DFT results

Compound	Symmetry	Functional	Result
Li6Pd5As	P2/m	r²SCAN	theoretical band gap 0.00 eV
ZrSc8N6	R-3	r²SCAN	phonon-limited resistivity at 300 K 24.2 μΩ cm
(11-20) low-temperature phase BiMn surface	-	r²SCAN	work function 4.28 eV
Ni3LiB2	P6222	r²SCAN	magnetic moment 0.00 μB per atom
(010) BeSi3B21As3 surface	P1	r²SCAN+rVV10	surface energy 2.14 J/m²
ordered MgTe0.5S0.5	P63/mmc	HSE	theoretical band gap 1.40 eV
Mn2HgSr4O9	P321	r²SCAN+U	theoretical least direct gap 2.66 eV
Ba3LaAgMn2O9	P321	r²SCAN	magnetic moment 0.00 μB per atom
In2Sb(PF6)2Cl3	P1	r²SCAN+rVV10	formation energy -2.31 eV per atom
Zr4N3H	Pm-3m	r²SCAN	bulk modulus 231 GPa
ordered Ge0.25Si0.75C	I-42m	DD-r²SCANH with spin-orbit coupling	excess of the least direct gap over the band gap by DD-r2SCANH 0.05 eV
FeSb2C6O6F12	P4/mnc	r²SCAN+U+rVV10	density 3.01 g/cm³; energy above competing phases 249 meV/atom
SnS2	Fd-3m	r²SCAN+rVV10	magnetic moment 0.00 μB per atom
SrIr2O4	Pnma	r²SCAN	volume 11.8 Å³ per atom
Co4GdCaAs4	P4/mmm	GGA-PBEsol	phonon-limited resistivity at 300 K along the best direction 18.11 μΩ cm; mean spin polarisation of a current that phonons alone scatter 9 %; size of the mean spin polarisation of a current that phonons alone scatter 9 %; largest spin polarisation along any direction of a current that phonons alone scatter 22 %
Sn2Au2Li	Pmmn	HSE06, intrinsic part, bands filled at 300 K	spin Hall conductivity in HSE06 310 ħ/e S/cm; spin Hall conductivity in HSE06 with the spin along its own flow 115 ħ/e S/cm